First-principles data

Q: What does LAK ΔSCF on r²SCAN geometries give for an O atom (neighbours Zn at 2.03 Å (which has 5 O), In at 2.05 Å (6 O), In at 2.14 Å (4 O); 3.57 Å from the defect) at an O vacancy holding one H (charge -1; as H on metal; the missing O was bonded to 1 In, 1 Ga and 1 Zn; nearest metals Zn at 1.6 Å, In at 2.0 Å, Ga at 2.5 Å, Zn at 3.1 Å and Zn at 3.5 Å) in a-InGaZnO4 (cooling rate 270 K/ps) (remark: not checked against measurements; a learned potential made the glass; it may ionize in a larger cell; metals trap two of the electrons, and in HSE06 such forms are almost never as stable as charge +1; includes a lasting rearrangement of the glass; without the cell's charged background, about 0.2 eV higher per unit of positive charge)?
A: The core-level O 1s binding-energy shift (relative to its element's mean in the defect-free film) is -1.54 eV.